HfSnS2Se2 (space group Imm2, orthorhombic) | PBE0 | calculated energy gap: 1.31 eV
germanium carbide (GeC) (space group P42/mnm, tetragonal) | DSH | calculated energy gap: 3.23 eV
RhPS (space group P213), on the lattice of RhPSe | DSH | calculated energy gap: 1.83 eV
Ca2AuN (space group R3m, rhombohedral), keeping the Sr2AuN lattice | GW (G0W0@r²SCAN) | calculated energy gap: 0.87 eV
TlKCl2 (space group R-3m) | HSE12s | calculated energy gap: 4.70 eV
V3Ta2TiC6 (space group P4mm) | HSE06 hybrid DFT | calculated energy gap: 0.00 eV
thorium nitride bromide (ThNBr) (space group P4/nmm, tetragonal), (001) in-plane biaxial strain of -1.5% | DFT-LDA (remark: doubtful: it relaxed to a cell whose proportions differ from the given one's by over 8%) | calculated energy gap: 2.14 eV
Pd10ZnIn (space group C2/m, monoclinic) | HISS | calculated energy gap: 0.00 eV